Computed values

[HISS] Cu2GaAlO4 in P-6m2: calculated minimum direct energy gap = 4.494 eV
[DFT-LDA] AlScN2 in P-4m2, tetragonal, under 6 GPa: calculated minimum direct energy gap = 2.797 eV